DFT results

Compound; Symmetry; Case; Theory; Remark; Computed band gap [eV]; experiment
Ag2GeO3; Cmc21; (100) surface, 9.7 Å film; HSE06; -; 2.14; bulk Ag2GeO3 (phase not stated): band gap = 1.8 eV
Sc₂PdCuAl₄(010) slab; Amm2, no. 38; 10.3 Å slab; PBEsol; -; 0.00; -
Mg2IrZn2; C2/c; -; r2SCAN-L; -; 0.00; -
KHfO3; C2/c; (110) surface, 7.7 Å film; r²SCAN; -; 3.57; -
Zr₄RhGa(100) slab; I422, no. 97; 13.3 Å slab; PBEsol; -; 0.00; -
CrRh₅(101̄0) slab; P6̄2m, no. 189; 12.0 Å slab; r²SCAN; -; 0.00; -
Hf₃MnN; Cmcm, no. 63; -; r²SCAN; -; 0.00; -
Hf2Co2Au; P4/mbm; (100) surface, 6.9 Å film; HLE17; -; 0.00; -
Y₂ScTe₂(101) slab; P4/mbm, no. 127; 12.4 Å slab; HSE12s; -; 0.00; -
Sn₃PtS₈; P2/m, no. 10; two-dimensional (2D) nanosheet, N = 2 layers; HSE06+D3; -; 2.59; -
Ti₄Ag₃; I4/mmm, no. 139; -; BEEF-vdW; -; 0.00; -
Mg₂ZnSSe₂(100) slab; Cmc2₁, no. 36; 12.3 Å slab; HISS+SOC; -; 4.01; -
Cs₂UI₅Br; I4mm, no. 107; -; rMS-RPBEl; doubtful; 0.00; -
Ti2CuH2; I4/mmm; -; OFR2; -; 0.00; -
CaPdMnGe2; I-4m2; -; HSE06; -; 0.00; -
InGaAl₃P₅; R3m, no. 160; -; r²SCAN; -; 1.45; -
Ru₂PtCuAl₂(110) slab; P4/mmm, no. 123; 8.5 Å slab; PBEsol; -; 0.00; -
beta-Co2As2O7; C2/m; (110) surface, 14.9 Å film; HISS; -; 4.96; -
Sc3BiTe2; I4/mmm; (110) surface, 11.7 Å film; HSE03; -; 0.00; -
ScZr₃In₃; -; slab model of the (0001) surface, about 12 Å thick, orientation given in the ordered crystal's axes, with gallium in place of the outermost indium; HISS; -; 0.00; -
ZrNiGa; P-62m; (10-10) surface, 5.9 Å film; vdW-DF2; -; 0.00; -
Rh₃In; I4/mmm, no. 139; -; MS0; -; 0.00; -
Ca₆AuAg(100) slab; I4/mmm, no. 139; 5.2 Å slab; r²SCAN; -; 0.00; -
K₂LiAgSe₂; P4̄m2, no. 115; -; SCAN0; -; 3.07; -